crystal & case & method & remark & ⁶⁷Zn quadrupole coupling constant (C_Q) [MHz] \\
\hline
amorphous phase of In-Ga-Zn-O with 5:1:6 cation stoichiometry & Zn atom (bonded to 4 O; 3.94 Å from the defect) at an O vacancy (charge +2; the missing O was bonded to 1 In and 3 Zn; nearest metals Zn at 2.2 Å, In at 2.3 Å, Zn at 2.3 Å, Zn at 2.9 Å and Zn at 3.7 Å) & HSE06 on r²SCAN geometries & such values missed their lab check; a learned potential made the glass; includes a lasting rearrangement of the glass & -20.7 \\